Simulation summary

formula; space group; case; method; remark; result
monoclinic GaBr2; C2/m, monoclinic; -; SOGGA11; -; "energy at which optical absorption first reaches 10 per micrometre 3.446 eV; reflectance (589 nm) 12.50 %; real refractive index (589 nm) 2.094; k at 589 nm 0.000; real refractive index (193 nm) 2.030; k at 193 nm 1.003"
CaZnGe2O6; R-3; -; GGA-PBEsol; -; K0 117 GPa
CH2N4; P1; -; rev-vdW-DF2; -; cell volume per atom 10.2 Å3/atom
2H-SnS2; P-3m1, trigonal; strained +3.6% in shear between [1-100] and [11-20]; LDA; -; hole effective mass (harmonic mean over directions) 1.111 mₑ
hexagonal MnPdP; P-62m, hexagonal; parallel spins; r²SCAN; -; calculated band gap Eg 0.00 eV
trigonal BaTeWO6; P3, trigonal; -; PET-OMat-S (machine-learned potential); -; "Hill shear modulus 24.57 GPa; aggregate Young's modulus Y (VRH) 63.46 GPa; elastic constant C11 114.5 GPa; elastic constant C12 63.58 GPa; elastic constant C13 27.10 GPa; elastic constant C33 50.76 GPa"
monoclinic Ba5SnS6; C2/m, monoclinic; -1.5% (100) biaxial strain; GGA-PBEsol; -; "E_strain 3.146 meV/atom; mean in-plane stress σ∥ (positive = tensile) -1.067 GPa"
hexagonal RbSnBi; P63mc, hexagonal; -; GGA-PBEsol; -; cell volume per atom 39.8 Å3/atom
KCdCO3Cl; P-6m2; -; GGA-PBEsol; -; E_form -1.52 eV atom⁻¹
monoclinic Mg5NbO6; C2/m, monoclinic; -; GGA-PBEsol; doubtful: a missing or small moment may come from starting with too little spin, or none; K0 162 GPa
CsLaCdSe3; Cmcm; -; GGA-PBEsol; -; "polycrystalline transverse sound velocity 1.424 km/s; Debye temperature ΘD from the average sound velocity 147.5 K"
monoclinic FeAuAs4; P2/m, monoclinic; -; r²SCAN; doubtful: it includes the strain energy of another functional's geometry; E_form -0.03 eV atom⁻¹
GaIn3AlN5; R3m; -; r²SCAN; -; "hole effective mass (harmonic mean over directions) 0.227 mₑ; Hill shear modulus 68.26 GPa; aggregate Young's modulus Y (VRH) 179.0 GPa; elastic constant C11 263.2 GPa; elastic constant C12 104.5 GPa"
ZnBe2S3; Cc; -; LC-ωPBE; -; calculated band gap Eg 8.90 eV
tetragonal Lu2IrCo; P4/mmm, tetragonal; P = 5 GPa; r²SCAN; -; "a-axis lattice constant 4.639 Å; lattice parameter c 3.277 Å; density 14.15 g/cm3; average distance from each atom to its closest neighbor 2.840 Å; shortest bond length from Co to its first coordination sphere 2.840 Å; largest Co–ligand distance in the first coordination shell 2.840 Å"
Cd7MgS6Se2; P3m1; -; HSE06; -; E_form -0.83 eV atom⁻¹
tetragonal BeCdSnO4; P-42c, tetragonal; -; GGA-PBEsol; -; E_form -1.71 eV atom⁻¹
orthorhombic Ba2CoAgN2; Pmmm, orthorhombic; -; HSE06; -; cell volume per atom 20.8 Å3/atom
Ag3TeS3F; R3m; -; sX-LDA; -; electron effective mass m* 0.44 mₑ
Ba2ZnMoO6; Fm-3m; -; optB88-vdW; -; calculated band gap Eg 2.34 eV
cubic SrTiO3; Pm-3m; -; PBEsol+U; -; structural energy difference relative to the P4mm form 0.000 meV/atom
tetragonal HfZrPt12In2; I4/mmm, tetragonal; -; GGA-PBEsol; -; "elastic constant C33 325.2 GPa; elastic constant C44 109.3 GPa; Voigt-Reuss-Hill Poisson ratio ν_VRH 0.331; aggregate compressional wave velocity VP 4.400 km/s; polycrystalline transverse sound velocity 2.211 km/s; Debye temperature ΘD from the average sound velocity 293.6 K"
CGe14Si; P3m1; -; HSE06; -; D(E) averaged from about 0.4 eV below to about 0.4 eV above EF 0.040 states/eV per atom
monoclinic FeCoNi4; C2/m, monoclinic; -; MACE-MPA-0 (machine-learned potential); -; lowest zone-center optical phonon frequency (negative if imaginary) 162.2 cm-1
cubic Fr2NiF6; Fm-3m, cubic; -; MN12-SX; -; calculated band gap Eg 4.93 eV
tetragonal MgZnSiAl2; I4mm, tetragonal; -; PET-OMAD-S (machine-learned potential); -; lowest zone-center optical phonon frequency (negative if imaginary) 85.97 cm-1
trigonal Ga2B2As3Sb; P3m1, trigonal; -; GGA-PBEsol; -; D(E) averaged from about 0.2 eV below to about 0.2 eV above EF 0.215 states/eV per atom
trigonal CrW3C2N2; P3m1, trigonal; -; WC; -; D(E) averaged from about 0.2 eV below to about 0.2 eV above EF 0.344 states/eV per atom
rhombohedral SrNi4O8; R-3m, rhombohedral; -; HSE06; doubtful: it includes the strain energy of another functional's geometry; E_form -1.27 eV atom⁻¹
C26H26Br2N2O3; P-1; -; MS0; -; calculated minimum direct band gap 1.157 eV
trigonal CaLaPd2As2; P-3m1, trigonal; using the BaLaPd2As2 cell parameters; r²SCAN; -; calculated band gap Eg 0.00 eV
tetragonal K3AlF6; I4/m, tetragonal; -; rev-vdW-DF2; -; electron effective mass m* 0.55 mₑ